interfacial N dangling bond backed by two Ga and one Al, with F added, in Si3N4 on the polar faces of Al0.25Ga0.75N, 1.0 Å into the Al0.25Ga0.75N from interface 2, the N face, (000-1), of Al0.25Ga0.75N against Si3N4 by HSE (remark: one site in one model; the passivant doesn't stay bonded at the defect; the defect moves or rebonds away from this site; its depth differs with its charge; this method missed its lab check) → one third of the trace of the 14N hyperfine tensor A, atom with the most spin, charge state 0 14.9 MHz
missing aluminum atom near the interface of Al0.5Ga0.5N coherently grown on GaN(0001), 3.5 Å into the Al0.5Ga0.5N from interface 2, the N face, (000-1), of GaN against Al0.5Ga0.5N, at a site bonded to 4 N by HSE (remark: one site in one model; this method missed its lab check) → one third of the trace of the 14N hyperfine tensor A, atom with the most spin, charge state -1 17.2 MHz
an N dangling bond (backed by two Ga and one Al) with added F near the interface of SiO2 on the polar faces of Al0.25Ga0.75N, 1.1 Å into the Al0.25Ga0.75N from interface 2, the N face, (000-1), of Al0.25Ga0.75N against SiO2 by HSE (remark: one site in one model; the passivant doesn't stay bonded at the defect; the defect moves or rebonds away from this site; this method missed its lab check) → one third of the trace of the 14N hyperfine tensor A, atom with the most spin, charge state -1 32.3 MHz
near-interfacial N_i defect in an a-HfO2/a-InGaZn4O7 stack, 0.6 Å into the amorphous HfO2 from interface 2, bonded to 3 O at charge +5, bonded to 1 Hf + 1 In + 1 O + 1 Zn at charge -1 by HSE (remark: one site in one model; this method missed its lab check) → one third of the trace of the 14N hyperfine tensor A, atom with the most spin, charge state +1 16.2 MHz